With revTPSS, we obtain for a (010)-oriented Pb₅SSe₂Te₂ surface (C2/m) (8.8 Å thick film) an ionization potential (IP) of 4.70 eV.
With HSE06, we obtain for a (100)-oriented WTiO₄ surface (P2₁2₁2) (4.6 Å thick film) (remark: doubtful: this k-mesh is coarse for a metal) an ionization potential (IP) of 6.26 eV.
Calculations on a (11-20)-oriented RbNaHg₂Br₆ surface (R-3) (7.1 Å thick film) with r2SCAN (remark: doubtful: the cells may differ in a second way, such as a distortion that only some of them made, so their differences needn't come from the stated change) yield an ionization potential (IP) of 6.95 eV.
Calculations on a (010)-oriented CuVO₃ surface (Cm) (11.0 Å thick film) with r2SCAN yield an ionization potential (IP) of 4.73 eV.
With HSE06, we obtain for a (11-20)-oriented ZnMoF₆ surface (R-3) (5.2 Å thick film) an ionization potential (IP) of 7.57 eV.
Calculations on an I dopant on a Te site (site 2 of 2) in a sheet of Mo₅S₇SeTe₂ (doped with 16.7% iodine) with PBEsol (remark: doubtful) yield an ionization potential (IP) of 4.25 eV.
Calculations on a (100)-oriented Ga₃N₂P surface (Imm2) (10.2 Å thick film) with HSE06 yield an ionization potential (IP) of 6.00 eV.
Calculations on a sheet of CaMgP2Se6 (R3) (4 layers) with r2SCAN+rVV10 yield an ionization potential (IP) of 6.50 eV.
Calculations on a (11-20)-cut slab of KZnP (thickness ≈ 10 Å, indices referred to the ordered cell, Na substituted for the outermost K) with r2SCAN yield an ionization potential (IP) of 3.84 eV.
With PBEsol, we obtain for the (10-11) surface of Li4BaAs2 (R-3m) (11.4 Å film) an ionization potential (IP) of 3.07 eV.
Calculations on the (010) surface of K2Ag2GeSe4 (Fddd) (13.7 Å film) with PBEsol yield an ionization potential (IP) of 5.07 eV.
With TASK, we obtain for a sheet of Sb2SeTe2 (P21/m) (3 layers) an ionization potential (IP) of 4.75 eV.
Calculations on a (010)-oriented PbCd₂SeTe₂ surface (Cm) (9.0 Å thick film) with HSE06 yield an ionization potential (IP) of 5.34 eV.
Calculations on a S dopant on an O site in a sheet of nickel dioxide (1 out of 24) with PBEsol (remark: doubtful) yield an ionization potential (IP) of 7.58 eV.
With PBEsol, we obtain for a (001)-oriented yttrium disulfide surface (P2₁/c) (15.4 Å thick film) an ionization potential (IP) of 5.17 eV.
Calculations on a (001)-oriented arsenopyrite-type FeAsSe surface (10.8 Å thick film) with HISS yield an ionization potential (IP) of 5.96 eV.
Calculations on a (100)-oriented CdHg₂Se₂Te surface (Cmc2₁) (19.8 Å thick film) with vdW-DF2 yield an ionization potential (IP) of 5.47 eV.
With PBEsol, we obtain for a (100)-oriented In₂TeS₄ surface (I4/m) (14.5 Å thick film) an ionization potential (IP) of 6.04 eV.
With HISS, we obtain for a (010)-oriented InBiTe surface (Pnma) (6.7 Å thick film) an ionization potential (IP) of 4.75 eV.
Calculations on a (10-10)-oriented Zn₆S₅Se surface (P31m) (17.2 Å thick film) with HSE06 yield an ionization potential (IP) of 6.65 eV.
Calculations on a sheet of ScSbSeTe2 with PBEsol yield an ionization potential (IP) of 5.20 eV.
With TASK, we obtain for a (010)-oriented BaScAuSe₃ surface (P2₁/m) (6.1 Å thick film) an ionization potential (IP) of 4.45 eV.
With r2SCAN, we obtain for a (110)-oriented aluminum nitride surface (P4₂/mnm) (13.1 Å thick film) an ionization potential (IP) of 5.84 eV. In the lab, AlN (P63mc) shows an ionisation energy of 9.5 eV (air-exposed epitaxial film, unchanged after sputter and anneal, synchrotron ARUPS).
Calculations on a (100)-oriented PbSnSe₂ surface (P4/nmm) (6.5 Å thick film) with HSE06 yield an ionization potential (IP) of 4.51 eV.
Calculations on a 2D sheet of Hf₄S₇Se (Cm) (thickness 1 layer) with rev-vdW-DF2 yield an ionization potential (IP) of 6.46 eV.
With HSE06+D3(BJ), we obtain for a sheet of W2Mo3S10 (Cm) (2 layers) an ionization potential (IP) of 5.84 eV.
Calculations on a (010)-oriented MgHg₂Se₃ surface (Imm2) (12.9 Å thick film) with r2SCAN yield an ionization potential (IP) of 6.02 eV.
Calculations on a (100)-oriented NaCaClBr₂ surface (Cmcm) (8.2 Å thick film) with r2SCAN+D3(BJ) yield an ionization potential (IP) of 6.50 eV.
With r2SCAN, we obtain for a 2D sheet of Hf₃TiS₅Se₃ (remark: doubtful) an ionization potential (IP) of 6.15 eV.
Calculations on a (11-20)-oriented RbCrSe₂ surface (R3m) (5.7 Å thick film) with r2SCAN (remark: doubtful: the cell's symmetry or starting geometry may have kept it from a lower structure) yield an ionization potential (IP) of 3.37 eV.
Calculations on the (0001) surface of Fr2RbSb (P63/mmc) (6.0 Å film) with r2SCAN yield an ionization potential (IP) of 1.89 eV.
With r2SCAN, we obtain for a (100)-oriented CaRuAsF surface (P4/nmm) (4.0 Å thick film) an ionization potential (IP) of 4.16 eV.